First-principles data

Crystal  Space group  System  Theory  Remark  Specific surface energy [J m-2]
(010)-oriented Zr2Mo3Si4 surface  P21/c, No. 14  13.4 Å film  AM05  doubtful: it includes the strain energy of another functional's geometry  2.6
(001)-oriented KAs surface  P212121, No. 19  17.3 Å film  DFT (PBEsol)  -  0.2
(10-10)-oriented ScNi2Sb surface  P63/mmc, No. 194  7.2 Å film  r2SCAN+rVV10  -  2.1
(100)-oriented MgRu2Sn2 surface  P4/mbm, No. 127  7.4 Å film  DFT (PBEsol)  -  2.0
(110)-oriented rock-salt plutonium telluride surface  -  10.9 Å film  DFT (PBEsol)  -  1.0
(100)-oriented Sc4TiSb5 surface  I4/mmm, No. 139  8.1 Å film  r2SCAN+D3(BJ)-ATM+SOC  doubtful: it includes the strain energy of another functional's geometry  1.2
(11-20)-oriented LuScO2 surface  R-3m, No. 166  6.9 Å film  MS-B86bl  doubtful: it includes the strain energy of another functional's geometry  1.0
Mg4TiPt5  P4/mmm  (110) surface, 6.2 Å film  r2SCAN+SOC  doubtful: it includes the strain energy of another functional's geometry  1.6
(100)-oriented IrBiSb surface  P21/c, No. 14  6.1 Å film  SevenNet-0 (machine-learned potential)  -  0.4
(100)-oriented HfCu2Si2 surface  I4/mmm, No. 139  3.7 Å film  HSE06 hybrid DFT  doubtful: it includes the strain energy of another functional's geometry  1.8
CaTiF6  C2/m  (100) surface, 12.3 Å film  SCAN+rVV10  doubtful: it includes the strain energy of another functional's geometry  0.4
YPdAs  Pnma  (100) surface, 3.5 Å film  HSE06 hybrid DFT  doubtful: it includes the strain energy of another functional's geometry  1.3
(11-20)-oriented Hf2NiCu3Al2 surface  P3m1, No. 156  4.1 Å film  DFT (PBEsol)  -  2.0
(10-10)-oriented Ti5Ni7 surface  P-3m1, No. 164  4.1 Å film  HISS  doubtful: it includes the strain energy of another functional's geometry  2.2
(101)-oriented Ca3Ag2Zn surface  P4/mmm, No. 123  3.4 Å film  DFT (PBEsol)  -  0.9
(100)-oriented W3CrB4 surface  Imm2, No. 44  4.6 Å film  HSE06 hybrid DFT  doubtful: it includes the strain energy of another functional's geometry  3.6
(100)-oriented In4GaAs2Sb3 surface  I-4m2, No. 119  8.9 Å film  r2SCAN meta-GGA  -  0.5
(100)-oriented BaLaFeO4 surface  I4mm, No. 107  5.6 Å film  SevenNet-0 (machine-learned potential)  -  0.8
RhPdBi4  P4/mmm  (101) surface, 11.6 Å film  r2SCAN meta-GGA  -  0.6
(101)-oriented Ti3Zn2Ga surface  P4/mmm, No. 123  8.1 Å film  DFT-LDA  doubtful: it includes the strain energy of another functional's geometry  2.3
(010)-oriented Ga3P2As surface  Cc, No. 9  11.7 Å film  r2SCAN meta-GGA  -  0.8
(100)-oriented Ca2Ag3In2 surface  C2/m, No. 12  15.3 Å film  rMS-RPBEl  doubtful: it includes the strain energy of another functional's geometry  0.6
(101)-oriented MgLa2Cu2 surface  P4/mbm, No. 127  7.0 Å film  SevenNet-0 (machine-learned potential)  -  0.8
(0001)-oriented Ga3Bi surface  P63/mmc, No. 194  9.2 Å film  DFT-LDA  doubtful: it includes the strain energy of another functional's geometry  0.5